r2SCAN predicts that H_i defect in amorphous In-Ta oxide, cation ratio In:Ta = 5:1 (mean over sites) (remark: a learned potential made the glass; probably too shallow; leaves out levels buried in the valence band, so may be too shallow) has a position of the filled H Kohn–Sham state relative to the CBM at charge -1 of -1.45 eV.

HSE06 gives H_i defect in amorphous In-Sn oxide, cation ratio In:Sn = 1:1 (mean over 7 sites with 1 In + 1 Sn around the site) (remark: a learned potential made the glass; probably too shallow; leaves out levels buried in the valence band) a position of the filled H Kohn–Sham state relative to the CBM at charge -1 of -1.66 eV.

HISS predicts that hydrogen interstitial defect in amorphous In-Ga-Mg oxide of metal composition In:Ga:Mg = 1:1:1 (mean over sites) (remark: a learned potential made the glass; leaves out levels buried in the valence band, so may be too shallow) has a position of the filled H Kohn–Sham state relative to the CBM at charge -1 of -3.21 eV.

r2SCAN predicts that H_i defect in amorphous In-Ge oxide, cation ratio In:Ge = 5:1 (mean over sites) (remark: a learned potential made the glass; probably too shallow; leaves out levels buried in the valence band, so may be too shallow) has a position of the filled H Kohn–Sham state relative to the CBM at charge -1 of -0.93 eV.